Calculated properties

Task: estimate the SCAN+rVV10 result for an AgZn4(110) slab (I4/m) (film thickness 8.7 Å).
Answer: work function φ 4.34 eV

Q: What does OFR2 give for Ge substituting for Si in HfRh4Zn2Si (P4/mmm) (1 in 4) (remark: doubtful: it includes the strain energy of another functional's geometry)?
A: The energy of substitution is 0.63 eV.

Q: What does GGA-PBEsol give for a neutral hydrogen interstitial defect in MnRu2As (P4/mmm) (calculated in a cell of 32 atoms)?
A: The DOS within ~0.4 eV of E_F is 0.630 states/eV per atom, the spin polarization ratio near the Fermi energy is 42.72 % and the total spin magnetic moment of the cell is 30.17 μB.

Task: estimate the HSE12 result for Sb substituting for Te (site 2 of 2) in NbWSe3Te (P3m1) (1 in 6).
Answer: DOS within ~0.4 eV of E_F 0.441 states/eV per atom

Task: estimate the GGA-PBEsol result for the (0001) surface of SiGe (P-6m2) (6.4 Å film, hydrogen-capped).
Answer: electron affinity χ 3.61 eV

Task: estimate the DFT-LDA result for YScN2 (C2/m).
Answer: calculated occupied-unoccupied gap 0.024 eV

Task: estimate the GGA-PBEsol result for Fe4ZnGa (C2/m).
Answer: DOS within ~0.2 eV of E_F 0.449 states/eV per atom, spin polarization ratio near the Fermi energy 11.44 % and maximum site-projected spin moment 2.262 μB

Q: What does r2SCAN meta-GGA give for neutral antisite phosphorus on the selenium sublattice (site 2 of 2) in Y6GeP2Se3 (P-1) (calculated in a cell of 36 atoms)?
A: The mean radial displacement of the defect's first coordination shell (positive outward) is -0.099 angstrom and the maximum atomic displacement in the host lattice is 0.105 angstrom.

Q: What does PET-MAD-S 1.6 (machine-learned potential) give for a neutral Li interstitial in SnSi3C2Ge2 (Fmm2) (32-atom cell, from the pure elements) (remark: doubtful: it relaxed to a cell whose proportions differ from the given one's by over 8%)?
A: The defect formation energy is 0.57 eV.

Task: estimate the r2SCAN meta-GGA result for the (001) surface of NiAu2CuSn2 (Immm) (12.7 Å film) (remark: doubtful).
Answer: DOS within ~0.2 eV of E_F 0.524 states/eV per atom

Q: What does AM05 give for Zr substituting for Ti (6-fold site) in Ti4Cu2O (Fd-3m) (1 in 16)?
A: The DOS within ~0.4 eV of E_F is 0.945 states/eV per atom, the spin polarization ratio near the Fermi energy is -0.23 %, the total spin magnetic moment of the cell is 0.208 μB and the maximum site-projected spin moment is 0.016 μB.

Q: What does r2SCAN-L give for a strontium dopant on a barium site in Ba2Mg17 (R-3m) (1 out of 4)?
A: The DOS within ~0.4 eV of E_F is 0.511 states/eV per atom.

Task: estimate the mBEEF result for LaNiIn (P31m).
Answer: DOS within ~0.4 eV of E_F 0.689 states/eV per atom

Q: What does SCAN+rVV10 give for PbSe2 (I4/mcm)?
A: The calculated occupied-unoccupied gap is 0.000 eV.

Task: estimate the HSE06 hybrid DFT result for a tin dopant on a germanium site in stannite Cu2CdGeSe4 (1 out of 8) (remark: doubtful: it includes the strain energy of another functional's geometry).
Answer: energy of substitution -0.18 eV

Q: What does GGA-PBEsol give for a (010)-oriented slab of Sc6Au5Ag (~7 Å slab cut parallel to {110} of the cubic parent structure, with Pd occupying the outermost Au sites)?
A: The calculated bandgap energy is 0.00 eV.